Fe13Ir3 (Amm2) by r²SCAN => magnetisation 2.25 T, spin polarisation at Fermi level 5 %
MnCuAuZn (F-43m) by r²SCAN => magnetisation 0.83 T, spin polarisation at Fermi level -26 %
Ce2Co12P7 (P-6) by r²SCAN => magnetisation 0.33 T, spin polarisation at Fermi level 52 %
Hf4Cu2O (Fd-3m) by r²SCAN => magnetisation 0.12 T, spin polarisation at Fermi level -6 %
K2LiMnP2 (Ibam) by r²SCAN => magnetisation 0.33 T, spin polarisation at Fermi level 100 %
Cr2O2BrF (Pmm2) by r2SCAN+U+rVV10 => magnetisation 0.83 T
FeCr2Ti3(PO4)6 (P1) by r2SCAN+U => magnetisation 0.31 T
Li2CdMoF8 (C2/m) by r2SCAN+U => magnetisation 0.16 T
Ra3Gd2MoO9 (P-3m1) by r²SCAN => magnetisation 0.66 T
NaTl4Np3S8 (R-3m) by r2SCAN+rVV10 => magnetisation 0.28 T, spin polarisation at Fermi level 100 %
EuSnI4 (C2/m) by r2SCAN+rVV10 => magnetisation 0.32 T
Eu2GeSe4 (P2_1/m) by r2SCAN+rVV10 => magnetisation 0.87 T